Within rev-vdW-DF2, CH2CCH2 adsorbed on Ni-terminated δ-Ni2Si(100) (axes b < a < c) precovered with 8.6 SiCl per nm² (1.05 nm² cell) (remark: the layer has a lower arrangement that the search missed) is found to have a C–H bond length in the adsorbate of 1.09 Å and a d_C–C of the adsorbed species of 1.31 Å.
Within DFT (r2SCAN), an O atom (bonded to 1 Ga and 3 Zn; 2.68 Å from the defect) at an O vacancy (charge 0; the missing O was bonded to 1 Ga and 3 Zn; nearest metals Zn at 1.4 Å, Ga at 1.7 Å, Zn at 2.5 Å, Zn at 2.7 Å and Zn at 2.8 Å) in gallium zinc oxide (amorphous, 1 Ga per 2 Zn) (remark: not checked against measurements; a learned potential made the glass; with the core hole its sign may differ) is found to have an initial-state chemical shift of the O 1s binding energy from its mean in the defect-free film of 0.34 eV and an initial-state ΔBE(O 1s) vs. the same atom without the defect of -0.23 eV.
Dissolved Mo in Ni2Al3 (P-3m1) (rich limits set by the pure elements or spontaneous vacancies, ignoring other compounds) was studied in optB86b-vdW on r2SCAN geometries (remark: the same calculation in r2SCAN missed its lab check; this route is in doubt), where its Ni-rich equilibrium activation enthalpy of diffusion via V_Ni, with its most stable site as the zero of energy equals 5.25 eV, its equilibrium activation energy for diffusion by the Al vacancy mechanism, relative to its most stable site (Ni-rich limit) equals 2.69 eV, its equilibrium activation energy for diffusion by the Ni vacancy mechanism, relative to its most stable site (Al-rich limit) equals 1.93 eV and its Al-rich equilibrium activation enthalpy of diffusion via V_Al, with its most stable site as the zero of energy equals 4.52 eV.
N on B's site next to a vacancy of B in h-BN (P63/mmc) (at the measured lattice, charge 0, Cs symmetry, atom: the defect's N, with 3 N as neighbours) was studied in DFT (r2SCAN), where its highest single-atom vibrational wavenumber with all other atoms frozen equals 1223 1/cm, its Einstein wavenumber along the intermediate principal axis (all other atoms fixed) equals 939 1/cm and its Einstein-oscillator wavenumber ν̃_E for one atom vibrating along its axis of smallest force constant in an otherwise rigid lattice equals 615 1/cm.
An O atom (bonded to 2 In and 1 Ga; 2.21 Å from the defect) at an O vacancy (charge +2; the missing O was bonded to 1 In and 2 Ga; nearest metals Ga at 2.3 Å, Ga at 2.4 Å, In at 2.6 Å, Zn at 2.8 Å and Ga at 3.1 Å) in a-In–Ga–Zn–O with cation ratio In:Ga:Zn = 2:3:1 was studied in DFT (r2SCAN) (remark: not checked against measurements; a learned potential made the glass; includes a lasting rearrangement of the glass; without the cell's charged background, about 0.2 eV higher per unit of positive charge; with the core hole its sign may differ), where its initial-state chemical shift of the O 1s binding energy from its mean in the defect-free film equals -0.20 eV and its initial-state ΔBE(O 1s) vs. the same atom without the defect equals 0.31 eV.
SiH3 adsorbed on Ru/Si-terminated CsCl-type RuSi(110) precovered with 2.1 tmm per nm² (0.97 nm² cell, tmm: trimethylenemethane) was studied in rev-vdW-DF2 (remark: this method missed its lab check on clean surfaces), where its reaction energy of formation from gaseous SiH$_{4}$ and gaseous H$_{2}$ equals -1.48 eV and its E$_{ads}$ − E$_{ads}$(clean surface), positive if weaker equals -0.14 eV.
gaseous TeS (name: tellurium monosulfide) was studied in binary-encounter-Bethe (BEB) theory on G0W0 levels//ωB97X-D3(BJ) (remark: not checked against measurements), where its total electron impact ionisation cross-section at 10 eV equals 0.332 Å², its total electron impact ionisation cross-section at 12 eV equals 1.28 Å², its total electron impact ionisation cross-section at 15 eV equals 3.18 Å², its total electron impact ionisation cross-section at 20 eV equals 5.54 Å², its total electron impact ionisation cross-section at 30 eV equals 8.23 Å² and its total electron impact ionisation cross-section at 50 eV equals 9.56 Å².
Within transition-state theory with Eckart tunneling on PBE0-D3(BJ)//ωB97X-D3(BJ), the gas-phase protolysis WO(CH3O)2Cl2 + CH3OH → WO(CH3O)3Cl + HCl (remark: the same calculation in ωB97M-V missed its lab check on rates; overstated, as the saddle lies below the reactants) is found to have a base-10 logarithm of the limiting high-pressure rate constant k$_{∞}$ in cm³ molecule⁻¹ s⁻¹ at 100 °C of -13.6, a base-10 logarithm of the limiting high-pressure rate constant k$_{∞}$ in cm³ molecule⁻¹ s⁻¹ at 200 °C of -13.8, a base-10 logarithm of the limiting high-pressure rate constant k$_{∞}$ in cm³ molecule⁻¹ s⁻¹ at 300 °C of -13.9 and a base-10 logarithm of the limiting high-pressure rate constant k$_{∞}$ in cm³ molecule⁻¹ s⁻¹ at 400 °C of -13.9.
tellurium-doped InSb (F-43m) with a dopant concentration of 2.3×10²⁰ atoms/cm³ (1.56% of the antimony replaced) (periodic dopant array, charge state q = 0, cell fixed to the undoped r2SCAN+rVV10 lattice, no SOC) was studied in LAK on r2SCAN geometries (remark: not checked against measurements), where its no. of mobile electrons per dopant atom equals 1.
Within HSE06-D3(BJ)//r2SCAN+rVV10 with a CCSD(T) cluster correction, the etch step (*O)SiF3 + HF(g) + NH3(g) → *OH + NH3(g) + SiF4(g) (HF breaking the last Si-O back bond, with NH3 as the proton's relay; once the site has reacted with 2 HF) on amorphous SiO2 with 1.4 free OH per nm² (at the Si that starts bonded to F at 1.56, F at 1.57, F at 1.58 and O at 1.59 Å, whose 1.59 Å bond breaks, 1.45 nm² cell) (remark: not checked against measurements; one patch of a glass that a learned potential made; one site of one small amorphous model; the product is barely a minimum; the surface is metastable, as it has a lower form) is found to have a ΔE$_{rxn}$ from isolated reactants to adsorbed products (before desorption) of -0.98 eV and a ΔE$_{des}$ for removal of both gas-phase products of 1.07 eV.
An O atom (bonded to 2 In and 1 Ga; 3.55 Å from the defect) at an O vacancy (charge +2; the missing O was bonded to 2 In, 1 Ga and 1 Zn; nearest metals In at 2.4 Å, In at 2.5 Å, Ga at 2.6 Å, Zn at 2.9 Å and Zn at 3.0 Å) in a-In–Ga–Zn–O with cation ratio In:Ga:Zn = 3:2:1 was studied in DFT (r2SCAN) (remark: such values missed their lab check; a learned potential made the glass), where its ¹⁷O quadrupole coupling C_Q (eQV_zz/h) equals 3.93 MHz and its EFG asymmetry parameter η equals 0.69.
Within harmonic transition-state theory on r2SCAN+rVV10//rev-vdW-DF2, HCOOH(ads) → CHOH(ads) + O(ads) on Mo(321) at a (CH$_{3}$)$_{3}$CN precoverage of 3.0 nm⁻² (supercell area of 1.67 nm²) (remark: the same calculation in rev-vdW-DF2 missed its lab check on clean surfaces' barriers; the layer rearranges into a lower form than its reference; the layer has a lower arrangement that the search missed; counts from the reactant's rearranged layer; the search may have missed a lower arrangement of the layer) is found to have a log10 k$_{fwd}$ (s⁻¹) at 200 °C of 10.3, a log10 k$_{fwd}$ (s⁻¹) at 300 °C of 10.8, a log10 k$_{fwd}$ (s⁻¹) at 400 °C of 11.2 and a log10 of the reverse rate coefficient in s⁻¹ per surface site at 300 °C, for unit coverages of the reacting species of -1.4.
Within r2SCAN-D4//ωB97X-D3(BJ), the gas-phase silylation SiH3N(CH3)2 + Si2Cl6 → SiH3SiCl3 + SiCl3N(CH3)2 (remark: not checked against measurements) is found to have an activation enthalpy at 298 K relative to the separated reactants on the singlet surface of 117.3 kJ mol⁻¹.
Within hybrid DFT (HSE06), a vacancy–W defect pair (VIn–WIn) in bixbyite indium oxide (charge +1, spin 1/2, on the In site with 6 O at a mean 2.18 Å and the In site with 6 O at a mean 2.19 Å, about C1 symmetry, nucleus: In with 6 O at 2.07 to 2.30 Å, 2.3 Å from the atom with the most spin) (remark: this charge is never the stable one; the isotropic part lacks core polarization) is found to have a ¹¹⁵In hyperfine A-tensor eigenvalue with the smallest absolute value of -144 MHz, an A(¹¹⁵In) principal value (second largest in magnitude) of -146 MHz and a largest-magnitude principal value of the ¹¹⁵In hyperfine tensor of -150 MHz.
Within DFT (r2SCAN), Au at the Mo(001)/TiN(001) coincidence interface (1 solute per 0.79 nm², 8:9 surface unit cell match, twist angle 45°, TiN strain -0.7% and -0.7%) (remark: this method missed its lab check; an idealized interface, with no sites tried inside the TiN) is found to have a Rice-Wang embrittlement energy per solute atom, signed negative for embrittlers and positive for cohesion enhancers, solute ending up on the TiN fracture surface of 2.25 eV and a change in Griffith work of interfacial separation due to the solute, per unit area, solute on the TiN free surface after cleavage of 0.45 J/m².
the aqueous oxidation of the Si-Si bond of Si(OH)3-SiH(SiH3)2 (a cluster model of silicon) by H2O2 (3 further explicit waters, etchant at 1 mol/L, multistep oxidation) was studied in PBE0-D3(BJ)/SMD//B3LYP-D4 (remark: this method missed its lab check; in ωB97M-V/SMD it lies below a neighboring minimum, so is no barrier from that side), where its Gibbs free energy of the first transition state (Si-O bond formation and H transfer) relative to the separated reactants at 25 °C equals 71.5 kJ mol⁻¹.
the HF$_{2}$⁻/NH$_{4}$⁺ etching of the Ge-H bond of the GeH(SiH$_{3}$)$_{2}$-H cluster (model for SiGe) in water (3 more waters included explicitly, 1 mol dm⁻³ etchant with its components already associated, proceeds directly with no adduct) was studied in r2SCAN-D4/SMD//B3LYP-D4 (remark: this method missed its lab check), where its Gibbs free energy of the reactant complex relative to the separated reactants at 25 °C equals 26.8 kJ mol⁻¹, its ΔG$_{TS}$ relative to the free reactants at 25 °C (Ge–F formed, Ge–H broken, H transferred) equals 119.6 kJ mol⁻¹ and its G(product complex) − G(separated reactants) at 25 °C equals 24.2 kJ mol⁻¹.
Within optB88-vdW on rev-vdW-DF2 geometries, an ordered monolayer of the alcohol C18H38O (R-OH → RO* + ½ H2, R = octadecyl) on clean gold (111) surface (remark: this kind of calculation missed its lab check; without the herringbone reconstruction) is found to have a SAM packing density with the lowest energy per adsorbate (3.92 vs 4.58 vs 5.49) of 4.58 molecules/nm².
Within DFT (r2SCAN), an In atom (neighbours O at 2.07, 2.10, 2.17 and 2.21 Å; H at 1.82 Å; nearest metal Zn at 3.13 Å; 1.82 Å from the defect) at an O vacancy holding two H (charge 0; as two H on metals; the missing O was bonded to 1 In and 3 Zn; nearest metals In at 2.0 Å, Zn at 2.1 Å, Zn at 2.1 Å, Zn at 2.3 Å and In at 3.3 Å) in indium zinc oxide (amorphous, 1 In per 3 Zn) (remark: not checked against measurements; a learned potential made the glass; with the core hole its sign may differ) is found to have an initial-state chemical shift of the In 1s binding energy from its mean in the defect-free film of 0.06 eV and an initial-state ΔBE(In 1s) vs. the same atom without the defect of 0.60 eV.
Within DFT (r2SCAN), interstitial H in amorphous In-Sn oxide (In:Sn = 9:1) (charge +1, as a hydroxyl whose O is bonded to In at 2.17 Å, In at 2.23 Å, In at 2.28 Å, with the next O 1.95 Å from H) (remark: a learned potential made the glass; this method's wavenumbers just missed their lab check) is found to have a harmonic O–H stretch wavenumber of 3392 1/cm, a d(O–H) of 0.985 Å and a QTAIM charge of H of 0.60 e.
An O atom (neighbours Zn at 1.92 Å (which has 4 O), In at 2.05 Å (5 O), In at 2.07 Å (6 O); 3.07 Å from the defect) at interstitial H (charge -1; as H on metal; nearest metals In at 1.8 Å, In at 2.0 Å, Zn at 2.9 Å, Zn at 3.1 Å and In at 3.4 Å) in indium zinc oxide (amorphous, 2 In per 1 Zn) was studied in HSE06 on r2SCAN geometries (remark: such values missed their lab check; a learned potential made the glass; usually not the lowest form at this charge), where its ¹⁷O quadrupole coupling C_Q (eQV_zz/h) equals 5.11 MHz and its EFG asymmetry parameter η equals 0.61.
Sc on Al's site next to interstitial N in wurtzite AlN (P63mc) (charge 0, spin 1/2, about Cs symmetry, nucleus: Al with 4 N at 1.81 to 1.87 Å, 1.81 Å from the atom with the most spin, mean of 2 alike) was studied in hybrid DFT (HSE06) (remark: the isotropic part lacks core polarization), where its smallest-magnitude principal component of A(²⁷Al) equals 34.1 MHz, its aluminum-27 A-tensor principal value ranked second by magnitude equals 34.7 MHz and its largest-magnitude principal value of the ²⁷Al hyperfine tensor equals 53.0 MHz.
Within LAK on r2SCAN geometries, an O atom (neighbours Ga at 1.85 Å (which has 4 O), Ga at 1.91 Å (4 O), Ga at 1.96 Å (4 O); 2.23 Å from the defect) at an O vacancy (charge +2; the missing O was bonded to 3 Ga; nearest metals Ga at 1.8 Å, Ga at 2.3 Å, Ga at 2.4 Å, Ga at 2.5 Å and In at 3.5 Å) in indium gallium oxide (amorphous, 1 In per 5 Ga) (remark: such values missed their lab check; a learned potential made the glass) is found to have a ¹⁷O quadrupole coupling C_Q (eQV_zz/h) of 5.77 MHz and an EFG asymmetry parameter η of 0.45.
Within ωB97M-V/SMD//B3LYP-D4 with no outer waters, [Fe(C$_{2}$H$_{4}$NO$_{2}$)(OH)(H$_{2}$O)$_{3}$] (solvent: water) (octahedral, quintet, ligand bound by 1 amine N and 1 carboxyl O; ligand, in any protonation state: glycinate) is found to have a highest occupied MO energy of -7.973 eV, an ε$_{LUMO}$ (orbital may be diffuse) of 0.627 eV, a gas-to-solution transfer energy (continuum solvent model) of -213.2 kJ mol⁻¹ and a molecular electric dipole moment of 7.57 D.